(11$\bar{2}$0) hexagonal tungsten monocarbide surface | r²SCAN | electron work function: 4.68 eV [measured: WC (P-6m2): work function = 4.3 eV (approximate value)]
Zr4AlC3 (space group P63/mmc), interstitial F | r²SCAN | F binding energy (one added atom): 4.11 eV | volume change on inserting one F atom: 2.4 Å³ | difference in total cell magnetic moment (with minus without one interstitial F atom): 0.00 μ_B
(110) Heusler Co$_2$FeGa surface, slab: large | the study of adsorption in BEEF-vdW (on RPBE's structures) | BEEF-vdW error estimate for E$_{ads}$(N): 0.29 eV | BEEF-vdW error estimate for E$_{ads}$(O): 0.20 eV | σ$_{BEEF}$-vdW(ΔE$_{ads}$(N) − ΔE$_{ads}$(O)): 0.24 eV
BTON (space group #123) | r2SCAN+rVV10 | crystal density: 8.83 g/cm3 | signed distance to the hull of all other phases (positive above): 74 meV/atom | cohesive energy (E$_{coh}$): 6.87 eV atom⁻¹